{"formula": "Ga₃Co₄Fe", "sg": "R-3m", "case": "(0001) in-plane biaxial strain of -2%", "xc": "MACE-MPA-0 (machine-learned potential)", "V/N [Å³/atom]": 11.6}